First-principles data

With DFT (r2SCAN), we obtain for the vacancy-Hf pair (VGe–HfGe) in alpha-quartz GeO2 (space group P3_121) (defect charge of 0) (remark: such values missed their lab check) an initial-state O 1s binding-energy shift from the perfect crystal (one atom 0.9 Å from the defect's centre) of -0.83 eV, an initial-state O 1s binding-energy shift from the perfect crystal (one atom 2.5 Å from the defect's centre, the 3rd highest in value of 3 sorts there) of -0.63 eV, an initial-state O 1s binding-energy shift from the perfect crystal (one atom 2.5 Å from the defect's centre, the 2nd highest in value of 3 sorts there) of -0.54 eV, an initial-state O 1s binding-energy shift from the perfect crystal (one atom 2.5 Å from the defect's centre, the highest in value of 3 sorts there) of 3.87 eV, an initial-state Ge 2p binding-energy shift from the perfect crystal (one atom 2.6 Å from the defect's centre) of -0.27 eV and an initial-state O 1s binding-energy shift from the perfect crystal (one atom 2.9 Å from the defect's centre) of -1.01 eV.
Calculations on the HF adsorbate on the Co/Si-terminated CoSi2(110) facet with RPBE//rev-vdW-DF2 (remark: the same calculation in rev-vdW-DF2 missed its lab check) yield an adsorption energy (negative if bound) of -0.05 eV.